{"formula": "InGa₅Se₆", "sg": "Cm, monoclinic", "xc": "r2SCAN+D3(BJ)", "mean electron effective mass [m_e]": 0.14}
{"formula": "Na2K2H3Cl", "sg": "I4/mmm", "xc": "GGA-PBEsol", "mean electron effective mass [m_e]": 0.56}
{"formula": "AlF3", "sg": "Pm-3m", "xc": "GGA-PBEsol", "mean electron effective mass [m_e]": 0.54}
{"formula": "Y₂In₂AlGa₃O₁₂", "sg": "R3, rhombohedral", "xc": "GGA-PBEsol", "mean electron effective mass [m_e]": 0.30}
{"formula": "CuGaW₂O₈", "sg": "C2/c, monoclinic", "xc": "r²SCAN", "mean electron effective mass [m_e]": 1.83}
{"formula": "WMoS₃Se", "sg": "Pm, monoclinic", "case": "nanosheet, 1-layer slab", "xc": "LDA", "mean electron effective mass [m_e]": 0.46}
{"formula": "CdMg2ZnTe4", "sg": "Pm", "xc": "GGA-PBEsol", "mean electron effective mass [m_e]": 0.13}
{"formula": "Th₂SeS₅", "sg": "Pm, monoclinic", "case": "nanosheet, 2 monolayers", "xc": "r2SCAN+D3(BJ)", "remark": "doubtful", "mean electron effective mass [m_e]": 0.39}
{"formula": "ZrTiN₂Cl₂", "sg": "Pmm2, orthorhombic", "case": "nanosheet, 2 monolayers", "xc": "PBE+D3(BJ)", "mean electron effective mass [m_e]": 0.33}
{"formula": "SnSiGeO₆", "sg": "P2, monoclinic", "xc": "LDA", "mean electron effective mass [m_e]": 0.50}
{"formula": "TlF-I", "sg": "P4/nmm, tetragonal", "case": "nanosheet, 4 monolayers", "xc": "GGA-PBE", "mean electron effective mass [m_e]": 0.33}
{"formula": "LiAgBi₂I₈", "sg": "C2/m, monoclinic", "xc": "r²SCAN", "remark": "doubtful", "mean electron effective mass [m_e]": 0.39}
{"formula": "2H-WTe₂", "case": "nanosheet, 3 monolayers", "xc": "GGA-PBE", "mean electron effective mass [m_e]": 0.45}
{"formula": "MgZnSnGeO₆", "sg": "R3, rhombohedral", "xc": "GGA-PBEsol", "mean electron effective mass [m_e]": 0.25}
{"formula": "beta-PbO", "sg": "Pbcm", "xc": "PBE+D3", "mean electron effective mass [m_e]": 0.30}
{"formula": "Al₄SiO₈", "sg": "C2/m, monoclinic", "xc": "GGA-PBEsol", "mean electron effective mass [m_e]": 0.40}
{"formula": "2H-MoTe₂", "sg": "P6₃/mmc, hexagonal", "case": "nanosheet, 2 monolayers", "xc": "GLLB-SC", "mean electron effective mass [m_e]": 0.55}
{"formula": "Sn₂SSe₃", "sg": "Cm, monoclinic", "case": "nanosheet, 1-layer slab", "xc": "r2SCAN+D3(BJ)", "remark": "doubtful", "mean electron effective mass [m_e]": 0.33}
{"formula": "HfZrGe₂Si₂N₈", "sg": "Pm, monoclinic", "xc": "GGA-PBE", "mean electron effective mass [m_e]": 0.38}
{"formula": "Cs₁₂O₂Br₅Cl₃", "sg": "R32, rhombohedral", "xc": "GGA-PBEsol", "mean electron effective mass [m_e]": 0.37}
{"formula": "In₆Ga₂Se₅S₃", "case": "nanosheet", "xc": "GGA-PBE", "mean electron effective mass [m_e]": 0.20}
{"formula": "3R-WS2", "sg": "R3m", "case": "sheet, 2 layers", "xc": "vdW-DF", "mean electron effective mass [m_e]": 0.34}
{"formula": "Ti4N4SO", "sg": "Cm", "xc": "GGA-PBEsol", "mean electron effective mass [m_e]": 1.02}
{"formula": "Sr₂HfZrO₆", "sg": "P4/mbm, tetragonal", "xc": "PBEsol+U", "mean electron effective mass [m_e]": 0.68}
{"formula": "HfZrS₄", "sg": "P2/m, monoclinic", "xc": "PBE+D3(BJ)", "remark": "doubtful", "mean electron effective mass [m_e]": 0.55}
{"formula": "CdI2-type HfS₂", "case": "nanosheet, 3 monolayers", "xc": "GGA-PBEsol", "mean electron effective mass [m_e]": 0.43}
{"formula": "SnSi₂O₆", "sg": "C2, monoclinic", "xc": "LDA", "mean electron effective mass [m_e]": 0.54}
{"formula": "MgZn2Si3N6", "sg": "Cm", "xc": "PBE+D3(BJ)", "mean electron effective mass [m_e]": 0.25}
{"formula": "Sn3S2Se4", "sg": "R3", "case": "sheet, 2 layers", "xc": "PBE+D3(BJ)", "mean electron effective mass [m_e]": 0.32}
{"formula": "3R-MoS₂", "sg": "R3m, rhombohedral", "case": "nanosheet, 2 monolayers", "xc": "PBE+D3(BJ)", "remark": "doubtful", "mean electron effective mass [m_e]": 0.77}
{"formula": "HfTiZr₂O₈", "sg": "P-1, triclinic", "xc": "LDA", "remark": "doubtful", "mean electron effective mass [m_e]": 0.93}
{"formula": "B₄P₃N", "sg": "P-43m, cubic", "xc": "GFN1-xTB (tight binding)", "remark": "doubtful", "mean electron effective mass [m_e]": 0.93}